Computed values

Calculations on orthorhombic Sr2Ru2NiIrAs4 (space group C222, No. 21) (biaxially strained by -3.6% in the (010) plane) with LDA yield a DOS near EF (about ±0.2 eV) of 0.477 states/eV per atom, a strain energy Es of 24.90 meV per atom and a mean in-plane stress σ∥ (positive = tensile) of -6.224 GPa.
With HSE06, we obtain for hexagonal Ni2C (space group P-62m, No. 189) (at the lattice parameters of Ni2B) a DOS near EF (about ±0.2 eV) of 0.232 states/eV per atom.
With PBEsol, we obtain for orthorhombic ordered Hf0.5Zr0.5Ir2Ga (space group Cmmm, No. 65) a bulk modulus K of 235 GPa.
With PET-MAD-S 1.6 (machine-learned potential), we obtain for hexagonal RbBrF2 (space group P6_3/mmc, No. 194) an E_form of -1.95 eV atom⁻¹.
With r2SCAN+D3(BJ), we obtain for rhombohedral ordered Sc2S0.5Se1.5Te (space group R3m, No. 160) an average volume per atom of 25.4 Å^3/atom.
With PET-OMAD-S (machine-learned potential), we obtain for cubic Co2Al3Si (space group Pn-3m, No. 224) a bulk modulus K of 137 GPa.
With BEEF-vdW, we obtain for orthorhombic Mg2Ga2PN (space group Imma, No. 74) an E_form of -0.30 eV atom⁻¹.
Calculations on trigonal InAuNiSn (space group P3m1, No. 156) (biaxially strained by +0.75% in the (11-20) plane) with r2SCAN+rVV10 (remark: doubtful) yield a strain energy Es of 0.828 meV per atom.
With BEEF-vdW, we obtain for tetragonal CdNbAu2 (space group P4/mmm, No. 123) a bulk modulus K of 109 GPa.
Calculations on tetragonal Ca2IrInN (space group P4/mmm, No. 123) with HISS yield a DOS near EF (about ±0.4 eV) of 0.383 states/eV per atom.
With SevenNet-l3i5 (machine-learned potential), we obtain for GeRu2O6 (space group P-31m) a lowest optical phonon frequency at Γ (imaginary shown as negative) of 35.19 cm-1.
With GFN1-xTB (tight binding), we obtain for tetragonal GeSi2 (space group I4_1/amd, No. 141) (uniaxial [100] strain of +2%) an average volume per atom of 23.0 Å^3/atom.
With BLYP, we obtain for Ir6Zn3ZrAl2 (space group Immm) (+1.5% biaxial strain in the (100) plane, other dimensions held) a DOS near EF (about ±0.4 eV) of 0.251 states/eV per atom.
With SCAN+rVV10, we obtain for AlB3P4 (space group R3m) (remark: doubtful: the gap is so narrow that the bands may be crossed or inverted) a theoretical lowest direct band-gap energy E_dir of 1.660 eV.
Calculations on monoclinic AgInTe2O8 (space group C2/m, No. 12) ((001) biaxial strain, ε∥ = +3%, ε⊥ = 0) with r2SCAN yield a strain energy Es of 10.04 meV per atom and a mean in-plane stress σ∥ (positive = tensile) of 3.210 GPa.
With r2SCAN, we obtain for cubic Mn3ZnC (space group Pm-3m, No. 221) (remark: doubtful: two programs disagree under PBEsol) a net spin moment of 1.98 μ_B/atom. As measured, Mn3ZnC (Pm-3m) has a saturation moment per atom of 0.948 μB (perovskite, printed per Mn atom).
With PBEsol, we obtain for rhombohedral CdMoF6 (space group R-3, No. 148) a net spin moment of 0.25 μ_B/atom.
With PET-MAD-S 1.6 (machine-learned potential), we obtain for Hg3ZnS2Te2 (space group Pmm2) an E_form of -0.32 eV atom⁻¹.
Calculations on IrRhPt10 (space group C2/m) (+4.5% biaxial strain in the (001) plane, other dimensions held) with HSE12 yield a DOS near EF (about ±0.4 eV) of 1.052 states/eV per atom, a strain energy Es of 97.28 meV per atom and a mean in-plane stress σ∥ (positive = tensile) of 20.35 GPa.
Calculations on hexagonal ordered RbAgSe0.5Te0.5 (space group P-6m2, No. 187) (biaxially strained by -1% in the (10-10) plane) with r2SCAN yield a theoretical VBM–CBM gap of 0.24 eV.
Calculations on rhombohedral Pb4SnSTe4 (space group R-3m, No. 166) with PET-OMat-S (machine-learned potential) yield a bulk modulus K of 40 GPa.
Calculations on orthorhombic LaMg (space group Cmcm, No. 63) (at the lattice parameters of LaIn) with SG4 yield a DOS near EF (about ±0.2 eV) of 2.106 states/eV per atom and a Fermi velocity averaged over the Fermi surface of 2.007 10⁵ m/s.
With r2SCAN+rVV10, we obtain for hexagonal TiS (space group P6_3/mmc, No. 194) (biaxially strained by -2.4% in the (10-10) plane) (remark: doubtful: the average over energy may be far from the value at the Fermi level itself, and can even change the other way) a DOS near EF (about ±0.2 eV) of 0.580 states/eV per atom.
With MACE-MPA-0 (machine-learned potential), we obtain for orthorhombic La2NiPdMn2Ge4 (space group C222, No. 21) a bulk modulus K of 88 GPa.